Computed values

When the V_Ag⁰ defect in Li₄Ag₅CuCd₄In₁₀S₂₄ in P-4, tetragonal (Ag-rich conditions) is calculated with r2SCAN+rVV10, the ΔEf is 0.97 eV.
We ran DFT-r2SCAN on a neutral Fe vacancy in Fe4Ni5Al10 in P4/m (Fe-rich) and found that its ΔEf is 0.69 eV.
We ran DFT-r2SCAN on the V_O⁰ defect in LiNbO3-type ZnGeO₃ in R3c, rhombohedral (O-rich conditions) and found that its ΔEf is 4.61 eV.
When a neutral N vacancy in SrHfN2 in P63/mmc (N-rich) is calculated with DFT-r2SCAN, the ΔEf is 3.15 eV.
When the V_N⁰ defect in Ba₃BN₃ in P4/mmm, tetragonal (N-rich conditions) is calculated with DFT-r2SCAN, the ΔEf is 1.67 eV.
We ran r2SCAN+rVV10 on the V_Se⁰ defect in AgIn₃As₂Se₂ in P-4m2, tetragonal (Se-rich conditions) and found that its ΔEf is 2.21 eV.
We ran r2SCAN+U on the v_O⁰ defect in wakefieldite (YVO₄) (O-rich conditions) and found that its ΔEf is 5.66 eV.
When the V_Cd⁰ defect in CdAl₂SiP₄ in Cmc2₁, orthorhombic (Cd-rich conditions) is calculated with DFT-r2SCAN, the ΔEf is 3.16 eV.
When the V_O⁰ defect in γ-Sr₃WO₆ (O-rich conditions) is calculated with DFT-r2SCAN, the ΔEf is 5.57 eV.
We ran r2SCANh on the V_Cd⁰ defect in Cs₄Cd₆S₉ in P1, triclinic (Cd-rich conditions) and found that its ΔEf is 2.01 eV.
We ran DFT-HSE06 on the V_Se⁰ defect in Li₄AgGaAs₂Se in Cccm, orthorhombic (Se-rich conditions) and found that its ΔEf is 4.66 eV.
We ran DFT-r2SCAN on the V_B⁰ defect in Nd₆Y₆B₅I₄₉ in C2, monoclinic (B-rich conditions) and found that its ΔEf is 0.59 eV.
When a neutral S vacancy in Ba2TeS in R-3m (S-rich) is calculated with r2SCAN+rVV10, the ΔEf is 5.03 eV.
We ran DFT-r2SCAN on the V_Ga⁰ defect in TaMoGaB₃ in Cmcm, orthorhombic (Ga-rich conditions) and found that its ΔEf is -0.21 eV.
When the V_O⁰ defect in LiMn₂(PO₄)₂·2H₂O in P1, triclinic (O-rich conditions) is calculated with r2SCAN+U, the ΔEf is 3.03 eV.
When the V_O⁰ defect in Sr₃Cu₂O₆ in I4/mmm, tetragonal (O-rich conditions) is calculated with DFT-r2SCAN, the ΔEf is 1.13 eV.
We ran DFT-r2SCAN on the V_N⁰ defect in Li₇YZr₂N₆ in P-31m, trigonal (N-rich conditions) and found that its ΔEf is 4.18 eV.
When the V_N⁰ defect in Zr₂₄RuW₇N₄₈ in Cm, monoclinic (N-rich conditions) is calculated with DFT-r2SCAN, the ΔEf is -1.44 eV.
We ran DFT-r2SCAN on the V_N⁰ defect in ZnIn₅Al₃SnN₁₀ in P1, triclinic (N-rich conditions) and found that its ΔEf is 0.67 eV.
When the V_O⁰ defect in Ba₆Ta₅O₁₈ in R-3m, rhombohedral (O-rich conditions) is calculated with DFT-r2SCAN, the ΔEf is 6.30 eV.
We ran DFT-r2SCAN on the v_Ag⁰ defect in RbAgCuVTe₄ in Ama2, orthorhombic (Ag-rich conditions) and found that its ΔEf is 0.68 eV.
When the v_Cu⁰ defect in AgCu₂VTe₄ in P-42m, tetragonal (Cu-rich conditions) is calculated with DFT-r2SCAN, the ΔEf is 0.81 eV.
We ran r2SCAN+rVV10 on the V_Te⁰ defect in Ba₂Y₃Te₆ in C2/m, monoclinic (Te-rich conditions) and found that its ΔEf is 4.51 eV.
When the V_O⁰ defect in Mg₅Ni₃Ta₄O₁₈ in P3, trigonal (O-rich conditions) is calculated with r2SCAN+U, the ΔEf is 6.07 eV.